DFT results

| Formula | Space group | System | Theory | Remark | Energy of substitution [eV] |
|---|---|---|---|---|---|
| ordered W₀.₅Mo₀.₅Se₁.₅Te₀.₅ | #156 | indium incorporated on the tungsten sublattice, 1 in 4 | PBE+D3(BJ) | - | 3.45 |
| In₂Ga₃AlSb₆ | #25 | tellurium incorporated on the antimony sublattice (site 2 of 4), 1 in 12 | DFT (PBE) | doubtful: it includes the strain energy of another functional's geometry | -0.11 |
| barium metaantimonate | #162 | calcium incorporated on the barium sublattice, 1 in 6 | DFT (PBE) | - | 0.71 |
| ordered W₀.₅Mo₀.₅Te₂ | #187 | arsenic incorporated on the tellurium sublattice (next to 3 W), 1 in 16 | rVV10 | - | 0.53 |
| beta-trisilicon tetranitride | - | sulfur incorporated on the nitrogen sublattice (site 2 of 2), 1 in 16 | DFT (PBE) | - | 5.45 |
| MgZn₅O₆ | #156 | aluminum incorporated on the zinc sublattice (site 2 of 5), 1 in 15 | DFT (PBEsol) | - | -2.71 |
| Sc₂O₂Se | #139 | chlorine incorporated on the selenium sublattice, 1 in 5 | AM05 | doubtful: it includes the strain energy of another functional's geometry | -0.06 |
| GaAlP2 | P3m1 | Zn substituting for Al, 1 in 9 | optB88-vdW | doubtful: it includes the strain energy of another functional's geometry | 1.77 |
| GaAlNAs | #160 | indium incorporated on the aluminum sublattice, 1 in 7 | r2SCAN meta-GGA | doubtful: it includes the strain energy of another functional's geometry | 0.55 |
| AuAlAsBr | #9 | gallium incorporated on the aluminum sublattice, 1 in 8 | PBE+D3 | doubtful: it includes the strain energy of another functional's geometry | 0.49 |
| HfSTe | - | Bi substituting for Te in a sheet, 1 in 12 | DFT (PBEsol) | doubtful | 1.46 |
| SnSi₂O₆ | #5 | indium incorporated on the tin sublattice, 1 in 4 | DFT (PBEsol) | - | 2.42 |
| TaWS₂Se₂ | #156 | bromine incorporated on the selenium sublattice (next to 3 W), 1 in 8 | DFT-LDA | doubtful: it includes the strain energy of another functional's geometry | 0.46 |
| Cu2ZnSnS4 | I-4 | Cd substituting for Cu (site 2 of 2), 1 in 8 | DFT (PBE) | - | 0.17 |
| ordered Ga₀.₅Al₁.₅O₃ | #148 | germanium incorporated on the gallium sublattice, 1 in 4 | MACE-MPA-0 (machine-learned potential) | - | 1.57 |
| ordered Hf₀.₇₅Zr₀.₂₅O₂ | #25 | tantalum incorporated on the hafnium sublattice (site 2 of 2), 1 in 6 | DFT (PBE) | doubtful: it includes the strain energy of another functional's geometry | 3.45 |
| ordered Mg₀.₅Cd₀.₂₅Zn₀.₂₅Te | #156 | aluminum incorporated on the cadmium sublattice, 1 in 4 | MACE-MPA-0 (machine-learned potential) | - | 0.40 |
| anti-bixbyite triberyllium diphosphide | - | magnesium incorporated on the beryllium sublattice, 1 in 24 | PET-OMAD-S (machine-learned potential) | - | -0.07 |
| ordered HfS₀.₅Se₀.₅Te | #8 | bromine incorporated on the sulfur sublattice (site 2 of 2), 1 in 4 | DFT-LDA | doubtful: it includes the strain energy of another functional's geometry | 0.27 |
| 6H-SiC | P63mc | B substituting for C (site 3 of 3), 1 in 24 | MACE-MPA-0 (machine-learned potential) | - | 1.69 |
| CsFeS₂ | #44 | nitrogen incorporated on the sulfur sublattice (6-fold site), 1 in 16 | r2SCAN meta-GGA | - | 2.52 |
| ordered AlAs₀.₅Sb₀.₅ | #1 | selenium incorporated on the arsenic sublattice (site 3 of 3), 1 in 6 | DFT (PBE) | - | 0.31 |
| hexagonal titanium diboride | - | vanadium incorporated on the titanium sublattice, 1 in 8 | DFT (PBEsol) | - | 1.01 |
| HfSnS₄ | #164 | aluminum incorporated on the hafnium sublattice, 1 in 4 | r²SCAN+rVV10 | - | 3.65 |
| ZrTiTaN₃ | #156 | vanadium incorporated on the tantalum sublattice, 1 in 4 | DFT (PBEsol) | - | -0.02 |
| ordered Ga₀.₅Al₀.₅P₀.₅As₀.₅ | #160 | indium incorporated on the aluminum sublattice, 1 in 7 | DFT (PBEsol) | - | 0.76 |
| ordered CdS₀.₅Se₀.₅ | #160 | antimony incorporated on the selenium sublattice, 1 in 7 | PBE+D3 | doubtful: it includes the strain energy of another functional's geometry | 2.44 |
| Zr3Cu4Si2 | P31m | As substituting for Si, 1 in 6 | SevenNet-0 (machine-learned potential) | - | -0.33 |
| ordered W₀.₂₅Mo₀.₇₅S₁.₅Se₀.₅ | #25 | bromine incorporated on the selenium sublattice, 1 in 4 | MACE-MPA-0+D3(BJ) (machine-learned potential) | - | 0.46 |
| ordered Cd₀.₂₅Hg₀.₇₅Te | #25 | lithium incorporated on the mercury sublattice (site 1 of 4), 1 in 12 | DFT (PBEsol) | doubtful | -0.79 |
| BaSrNb2O6 | I4/mmm | N substituting for O, 1 in 18 | MACE-MPA-0 (machine-learned potential) | - | 2.66 |
| ordered Si₀.₅Sn₀.₅ | #166 | gallium incorporated on the silicon sublattice, 1 in 14 | PET-OMat-S (machine-learned potential) | - | -0.07 |